Computed values

compound & space group & system & theory & remark & calculated VBM–CBM gap [eV] \\
\hline
Ca2H3Br & No. 164 & - & DFT-HSE06 & - & 2.54 \\
NiIr3 & No. 69 & - & PBEsol+DMFT & - & 0.00 \\
Ru3Nb5 & No. 123 & - & DFT-HSE06 & - & 0.00 \\
Zr2Ni4AlSb & C2/m & - & HISS & - & 0.00 \\
CaCu2SiTe4 & No. 42 & - & MN15 & - & 3.16 \\
PtTa5 & No. 65 & - & DFT-HSE06 & - & 0.00 \\
SnGe2 & No. 63 & - & OFR2 & - & 0.00 \\
In3AlAsSb3 & No. 8 & - & DFT-HSE06 & - & 0.65 \\
ScPdGa & P-6m2 & (11-20) surface, 6.5 Å film & DFT-PBEsol & - & 0.00 \\
NiCaSi2 & - & (11-20) slab, approximately 8 Å thick, indexed in the ordered unit cell, with Ba on the outermost Ca sites & DFT-PBEsol & - & 0.00 \\
Pt6MnTi5(001) slab & No. 71 & t_film = 5.9 Å & DFT-PBEsol & doubtful & 0.00 \\
MgZn2S2Se & Imm2 & - & SOGGA & - & 2.02 \\
Ga2SSe2 & Cm & (010) surface, 9.4 Å film & DFT (LDA) & - & 1.76 \\
ZnHgO2(110) slab & No. 122 & t_film = 5.3 Å & DFT-HSE06 & - & 2.91 \\
Sn2InAu(11-20) slab & No. 160 & t_film = 6.5 Å & DFT-r2SCAN & - & 0.00 \\
SnSc2N & No. 194 & - & MS-B86bl & - & 0.00 \\
barium vanadium sulfide (BaVS3) & No. 20 & (110) slab, t_film = 22.9 Å & r2SCAN+D3(BJ) & - & 0.41 \\
PtBa4P & - & (001) slab, thickness: approx. 10 Å, indexing: ordered cell & DFT-HSE06 & - & 0.00 \\
HfLi2Ba2S5 & No. 12 & - & PBE0 & - & 2.61 \\
strontium nitride fluoride (Sr2NF) & No. 227 & (001) slab, t_film = 7.9 Å & r2SCAN+D4 & - & 1.08 \\
Mg3PdAl3Ge2 & P-62m & (10-10) surface, 5.8 Å film & DFT-PBEsol & - & 0.00 \\
PtLu2(010) slab & No. 62 & t_film = 4.6 Å & DFT-HSE06 & - & 0.00 \\
HgCd2O3 & No. 166 & - & HLE17 & - & 0.78 \\
CuZr2Si4(001) slab & No. 63 & t_film = 7.3 Å & EV93 & - & 0.00 \\